DFT results

CdZnTe₂ in R3m, +1% biaxial strain in the (0001) plane / bond-order (force field) / ΔE vs. the undeformed cell: 1.756 meV per atom / mean in-plane normal stress in the tension-positive convention: 0.875 GPa
MgCu₂ Laves phase, -2.25% biaxial strain in the (111) plane, other dimensions held / PET-OMAD-S (machine-learned potential) / ΔE vs. the undeformed cell: 10.48 meV per atom / mean in-plane normal stress in the tension-positive convention: -5.747 GPa
hafnium titanate (HfTiO₄) in Pc, -1% biaxial strain in the (010) plane / PBEsol / ΔE vs. the undeformed cell: 3.123 meV per atom / mean in-plane normal stress in the tension-positive convention: -4.511 GPa
tantalum(V) oxide (Ta₂O₅) in Pmm2, -0.8% uniaxial strain along [010] / PET-OMat-S+D3(BJ) (machine-learned potential) / ΔE vs. the undeformed cell: 0.570 meV per atom / uniaxial stress (tension positive): -1.831 GPa
silver(I) sulfide (Ag₂S) in Cmcm, -0.5% biaxial strain in the (001) plane / RPBE / ΔE vs. the undeformed cell: 0.250 meV per atom / mean in-plane normal stress in the tension-positive convention: -0.365 GPa
PdAg₂Cu₃Sn₂ in Pm, -2.4% uniaxial strain along [100], other dimensions held / PET-MAD-S 1.6 (machine-learned potential) / ΔE vs. the undeformed cell: 4.087 meV per atom / uniaxial stress (tension positive): -3.565 GPa
α-lithium gallium oxide, -1.5% uniaxial strain along [0001] / PBE+D3(BJ) / ΔE vs. the undeformed cell: 1.295 meV per atom / uniaxial stress (tension positive): -3.097 GPa
WMoS₄, two-dimensional (2D) nanosheet, +1.5% uniaxial strain in its plane, at right angles to a shortest lattice vector / PET-MAD-S 1.6 (machine-learned potential) / ΔE vs. the undeformed cell: 2.654 meV per atom / 2D uniaxial stress σ (positive in tension): 1.904 N/m
Pb₂SnS₂Se in Imm2, +1% uniaxial strain along [100] / LDA / ΔE vs. the undeformed cell: 0.537 meV per atom / uniaxial stress (tension positive): 0.697 GPa
L12 Fe3Pt in Pm-3m, +2.4% biaxial strain in the (001) plane, other dimensions held / MEAM (force field) / ΔE vs. the undeformed cell: 17.77 meV per atom / mean in-plane normal stress in the tension-positive convention: 8.840 GPa
CdHgSeTe in R3m, -1% uniaxial strain along [0001] / Stillinger-Weber (force field) / ΔE vs. the undeformed cell: 0.568 meV per atom / uniaxial stress (tension positive): -0.586 GPa
wurtzite MgTe in P63mc, +3% biaxial strain in the (10-10) plane / PBEsol / ΔE vs. the undeformed cell: 9.324 meV per atom / mean in-plane normal stress in the tension-positive convention: 1.507 GPa
MgZn₃O₄ in I4̄2m, -0.75% biaxial strain in the (100) plane / rigid-ion Morse (force field) / ΔE vs. the undeformed cell: 0.328 meV per atom / mean in-plane normal stress in the tension-positive convention: -0.604 GPa
Mg₂CeLa in Fm3̄m, +0.5% biaxial strain in the (001) plane / PET-OMat-S (machine-learned potential) / ΔE vs. the undeformed cell: 0.109 meV per atom / mean in-plane normal stress in the tension-positive convention: 0.121 GPa
Cu4In3GaO8 in P-3m1, -0.75% biaxial strain in the (0001) plane / MACE-MPA-0 (machine-learned potential) / ΔE vs. the undeformed cell: 0.929 meV per atom / mean in-plane normal stress in the tension-positive convention: -1.484 GPa
CdZn₂O₃ in P3m1, +2% biaxial strain in the (0001) plane / MACE-MPA-0 (machine-learned potential) / ΔE vs. the undeformed cell: 5.278 meV per atom / mean in-plane normal stress in the tension-positive convention: 3.004 GPa
MgZnO₂ in P3m1, +0.5% biaxial strain in the (0001) plane / SevenNet-l3i5 (machine-learned potential) / ΔE vs. the undeformed cell: 0.370 meV per atom / mean in-plane normal stress in the tension-positive convention: 0.957 GPa
GaAl₃As₄ in Amm2, +2.4% biaxial strain in the (100) plane, other dimensions held / GFN1-xTB (tight binding) / ΔE vs. the undeformed cell: 11.19 meV per atom / mean in-plane normal stress in the tension-positive convention: 3.152 GPa
Ti₄AlGeC₂ in P6̄m2, +1.2% biaxial strain in the (0001) plane / PET-OMat-S (machine-learned potential) / ΔE vs. the undeformed cell: 4.143 meV per atom / mean in-plane normal stress in the tension-positive convention: 3.917 GPa
In₃P₂Sb in Imm2, +2.25% shear strain between [010] and [100] / PBEsol / ΔE vs. the undeformed cell: 0.794 meV per atom / stress in shear: 0.402 GPa
tetragonal potassium hexabromostannate(IV), +2.4% biaxial strain in the (001) plane, other dimensions held / PBE+D3 / ΔE vs. the undeformed cell: 3.644 meV per atom / mean in-plane normal stress in the tension-positive convention: 0.689 GPa
indium orthovanadate (InVO₄) in I4₁/a, +1.5% uniaxial strain along [110], other dimensions held / PBEsol / ΔE vs. the undeformed cell: 1.571 meV per atom / uniaxial stress (tension positive): 3.573 GPa
Pb6HgZnSe8 in P2/m, -2.4% biaxial strain in the (001) plane / GFN1-xTB (tight binding) (remark: doubtful: it relaxed to a cell whose proportions differ from the given one's by over 8%) / ΔE vs. the undeformed cell: 7.999 meV per atom / mean in-plane normal stress in the tension-positive convention: -2.132 GPa
t-hafnium dioxide, +3% biaxial strain in the (110) plane / revPBE / ΔE vs. the undeformed cell: 20.68 meV per atom / mean in-plane normal stress in the tension-positive convention: 9.086 GPa